First-principles data

r2SCAN run on SiO2 (α-cristobalite) (101) with 4.9 surface Si–H per nm², one impact of a neutral 25 eV Ar atom, θi = 0°, b = 0.66 Å from H at +0.8 Å and 1.16 Å from Si at −0.5 Å relative to the top, T_slab = 0 K (remark: not checked against measurements; an atom too slow to escape was removed all the same; one trajectory, not a mean) finished: net impact-induced energy change after slab relaxation, counting departed species at rest and taking the unimpacted slab plus free projectile as zero = 4.39 eV